[transition-state theory on HSE06-D3(BJ)//r2SCAN+rVV10] amorphous HfO2 with 6.7 OH per nm², reaction O-H* + InMe3 → O-InMe2* + CH4 (InMe3 = trimethylindium) at a full inhibitor layer of butanethiol (bound by BuSH + OH* → C4H9S* + H2O; 3.3 per nm²), 1.19 nm² cell, gas at 10 Pa (remark: not checked against measurements; one patch of a glass that a learned potential made; with estimated vibrations): log10 of the net rate per site in s⁻¹, ignoring competing reactions (150 °C) = 1.2, log10 of the net rate per site in s⁻¹, ignoring competing reactions (250 °C) = 0.6, log10 of the net rate per site in s⁻¹, ignoring competing reactions (350 °C) = 0.2
[transition-state theory on rev-vdW-DF2//r2SCAN+rVV10] amorphous SiO2 film surface with an areal OH density of 4.1/nm², reaction O-H* + HfCl4 → O-HfCl3* + HCl at a full inhibitor layer of octylphosphonic acid (bound by OctPO3H2 + OH* → PC8H18O3* + H2O; 4.1 per nm²), less one molecule per cell,, 1.45 nm² cell, gas at 10 Pa (remark: not checked against measurements; from a constrained structure, not a true saddle; one patch of a glass that a learned potential made; the reference layer relaxed to a lower form; the slab has a lower form; the top may be a constrained point on the way into the layer; with estimated vibrations): log10 of the net rate per site in s⁻¹, ignoring competing reactions (150 °C) = 0.0, log10 of the net rate per site in s⁻¹, ignoring competing reactions (250 °C) = -0.1, log10 of the net rate per site in s⁻¹, ignoring competing reactions (350 °C) = -0.1
[transition-state theory on rev-vdW-DF2//r2SCAN+rVV10] bare Cu(111), reaction HfCl4 → HfCl3* + Cl* at a full inhibitor layer of isopropanol (bound by iPrOH → C3H7O* + ½ H2; 3.4 per nm²), 1.48 nm² cell, gas at 10 Pa (remark: not checked against measurements; from a constrained structure, not a true saddle; includes a rearrangement of the surface; the inhibitors move aside, over an unknown barrier; the top may be a constrained point on the way into the layer; with estimated vibrations): log10 of the net rate per site in s⁻¹, ignoring competing reactions (150 °C) = -0.9, log10 of the net rate per site in s⁻¹, ignoring competing reactions (250 °C) = -0.6, log10 of the net rate per site in s⁻¹, ignoring competing reactions (350 °C) = -0.4